* amorphous InGaZnO4 generated with a cooling rate of 3 K/ps, Ga atom (bonded to 4 O; 3.82 Å from the defect) at an O vacancy (charge +2; the missing O was bonded to 3 In; nearest metals In at 2.3 Å, In at 2.6 Å, In at 2.7 Å, Ga at 2.8 Å and Ga at 3.1 Å): LAK on r²SCAN geometries (remark: such values missed their lab check; a learned potential made the glass; the sign means little, as η is near 1) ⁷¹Ga quadrupolar coupling constant C_Q 14.7 MHz